Computed values

Q: What does r2SCAN give for the F_Al–N_i pair (with F off-center) in Al (space group Fm-3m) (108-site supercell, F–N distance 2.72 Å, no shared host neighbors, F coordinated by 3 Al and N by 3 Al)?
A: The minimum N-Al distance is 1.81 Å.

Task: estimate the r2SCAN result for interstitial N at the Σ3 (112)[1-10] symmetric tilt grain boundary in CsCl-type RuAl (1.15 solute atoms/nm²).
Answer: minimum N-Al distance 1.96 Å, minimum N-Ru distance 1.99 Å, Q_Bader of solute N -1.64 e and normal expansion relative to the clean grain boundary 0.06 Å